[r²SCAN+rVV10] RbTlMgBr6 (P312): Mg–Br nearest-neighbor distance = 2.67 Å, Tl–Br nearest-neighbor distance = 2.76 Å, Rb–Br nearest-neighbor distance = 3.37 Å
[r²SCAN+U] Li3 Ni2 O6 Pt1 (#12): Pt–O nearest-neighbor distance = 2.00 Å, Ni–O nearest-neighbor distance = 2.05 Å, Li–O nearest-neighbor distance = 2.12 Å
[DFT (r2SCAN)] Pd3AuAs8 (R-3): d_NN(As–As) = 2.43 Å, Pd–As nearest-neighbor distance = 2.51 Å, Au–As nearest-neighbor distance = 2.59 Å
[r²SCAN+rVV10] Pm1 Rb1 Te4 (#125): d_NN(Te–Te) = 2.80 Å, Pm–Te nearest-neighbor distance = 3.26 Å, Rb–Te nearest-neighbor distance = 3.74 Å
[DFT (r2SCAN)] Ca1 Hf1 Pt2 Ti1 (#119): Hf–Pt nearest-neighbor distance = 2.62 Å, Ti–Pt nearest-neighbor distance = 2.62 Å, Ca–Pt nearest-neighbor distance = 3.42 Å
[r²SCAN+rVV10] Bi2 Pt1 Sr3 (#62): Pt–Bi nearest-neighbor distance = 2.87 Å, Sr–Pt nearest-neighbor distance = 3.17 Å
[DFT (r2SCAN)] NbFe2Ir (P4/mmm): Fe–Ir nearest-neighbor distance = 2.66 Å, Nb–Fe nearest-neighbor distance = 2.66 Å
[DFT (r2SCAN)] In4 Sr1 Y3 (#123): Y–In nearest-neighbor distance = 3.26 Å, Sr–In nearest-neighbor distance = 3.36 Å
[DFT (r2SCAN)] Ag1 In3 Sc2 (#25): Ag–In nearest-neighbor distance = 2.71 Å, d_NN(In–In) = 2.84 Å, Sc–In nearest-neighbor distance = 3.15 Å, Sc–Ag nearest-neighbor distance = 3.18 Å
[DFT (r2SCAN)] CaZn11Al (C2/m): d_NN(Zn–Zn) = 2.55 Å, Zn–Al nearest-neighbor distance = 2.59 Å, Ca–Zn nearest-neighbor distance = 3.13 Å
[r²SCAN+U] Ba2 Mo1 O6 Y1 (#14): Mo–O nearest-neighbor distance = 1.92 Å, Y–O nearest-neighbor distance = 2.20 Å, Ba–O nearest-neighbor distance = 2.86 Å
[DFT (r2SCAN)] C1 La4 Sb1 Sn1 (#63): La–C nearest-neighbor distance = 2.42 Å, La–Sn nearest-neighbor distance = 3.24 Å, La–Sb nearest-neighbor distance = 3.41 Å
[DFT (r2SCAN)] Ir6 Ta1 W1 (#187): d_NN(Ir–Ir) = 2.71 Å, W–Ir nearest-neighbor distance = 2.72 Å, Ta–Ir nearest-neighbor distance = 2.74 Å
[r²SCAN+rVV10] GdDyCCl2 (P3m1): Dy–C nearest-neighbor distance = 2.53 Å, Gd–C nearest-neighbor distance = 2.55 Å, Dy–Cl nearest-neighbor distance = 2.75 Å, Gd–Cl nearest-neighbor distance = 2.78 Å
[DFT (r2SCAN)] Cu1 Ni1 Si1 Sr1 (#164): Cu–Si nearest-neighbor distance = 2.37 Å, Ni–Si nearest-neighbor distance = 2.37 Å, Sr–Ni nearest-neighbor distance = 2.94 Å
[DFT (r2SCAN)] Ga1 In1 Rh4 Sc2 (#123): Rh–Ga nearest-neighbor distance = 2.69 Å, Sc–Rh nearest-neighbor distance = 2.69 Å, Rh–In nearest-neighbor distance = 2.76 Å
[DFT (r2SCAN)] Eu1 Gd1 H4 (#123): Gd–H nearest-neighbor distance = 2.30 Å, Eu–H nearest-neighbor distance = 2.41 Å
[DFT (r2SCAN)] Cu4InSn (F-43m): d_NN(Cu–Cu) = 2.51 Å, Cu–In nearest-neighbor distance = 2.95 Å, Cu–Sn nearest-neighbor distance = 2.95 Å
[DFT (r2SCAN)] Ta6MnAl (Pm-3): d_NN(Ta–Ta) = 2.55 Å, Ta–Mn nearest-neighbor distance = 2.88 Å, Ta–Al nearest-neighbor distance = 2.89 Å
[DFT (r2SCAN)] scheelite-type NaBiW2O8 (#82): W–O nearest-neighbor distance = 1.79 Å, Bi–O nearest-neighbor distance = 2.44 Å, Na–O nearest-neighbor distance = 2.48 Å
[DFT (r2SCAN)] Ca1 Ni1 (#62): d_NN(Ni–Ni) = 2.23 Å, Ca–Ni nearest-neighbor distance = 2.86 Å
[DFT (r2SCAN)] TaNi14Al (P4/mmm): d_NN(Ni–Ni) = 2.45 Å, Ni–Al nearest-neighbor distance = 2.50 Å, Ta–Ni nearest-neighbor distance = 2.50 Å
[DFT (r2SCAN)] Bi3 Ca1 O14 Ru4 (#5): Ru–O nearest-neighbor distance = 1.96 Å, Ca–O nearest-neighbor distance = 2.19 Å, Bi–O nearest-neighbor distance = 2.23 Å
[DFT (r2SCAN)] Ti3MoAl (Cmcm): Ti–Mo nearest-neighbor distance = 2.71 Å, Ti–Al nearest-neighbor distance = 2.72 Å